Within DFT (r2SCAN), monoclinic Ca1 Nb1 O8 P2(111̄) surface [C2/m] (outermost layer half a plane of CaO₂, subsurface O) is found to have a filled surface-state level above E_v of 0.11 eV and a direction-averaged surface stress (tensile positive) of -0.2 N/m.

Within DFT (r2SCAN), cubic Hf1 O1 Zr3(100) surface [Pm3̄m] (outermost layer Zr₂O, subsurface HfZr) is found to have a work function Φ of 2.97 eV.

hexagonal C1 F1 Mg1 O3 Rb1(112̄0) surface [P6̄2m] (outermost layer MgF, subsurface Mg₂OF₂, from the bulk band edges) was studied in DFT (r2SCAN), where its EA equals 0.43 eV.

Within r²SCAN+rVV10 with HSE06 band edges, interstitial H in HgCd3Se4 [Pmn21] (in the growth that favours it most) is found to have a formation energy E_f of the defect with charge +1 for a Fermi level at the top of the valence band of 0.73 eV, a formation energy E_f of the defect with charge 0 for a Fermi level at the top of the valence band of 1.86 eV and a formation energy E_f of the defect with charge -1 for a Fermi level at the top of the valence band of 3.48 eV.

rhombohedral Ni1 Pt1(0001) surface [R3̄m] (outermost layer Pt, subsurface Ni and, on the other side, outermost layer Ni, subsurface Pt) was studied in DFT (r2SCAN), where its surface energy averaged over both terminations equals 1.90 J/m2 and its mean surface stress (f_xx + f_yy)/2 (tension positive) equals 2.3 N/m.

Within hybrid DFT (HSE06), the (100) surface of Bi2Cu2O2TeSe [P4mm] (ending in BiCuOSe over BiCuOTe, from the bulk band edges) is found to have an ionization potential (IP) of 4.26 eV.

Within r²SCAN with HSE06 band edges, Mg on Cu's site in La3CuGeS7 [P63] (in the growth that favours it most) is found to have a defect formation enthalpy with the Fermi energy at midgap of 0.54 eV.

Within hybrid DFT (HSE06), cubic Pb₂ScTaO₆(110) surface [Fm3̄m] (outermost layer half a plane of O, subsurface Pb₂ScTaO₂, from the bulk band edges) is found to have an ionization potential (IP) of 6.53 eV.